DFT results

1. Pd4 Ru1 Ti3 (space group P4/mmm): vdW-DF-cx density of states N(E) averaged over approximately EF ± 0.2 eV 0.554 states/eV per atom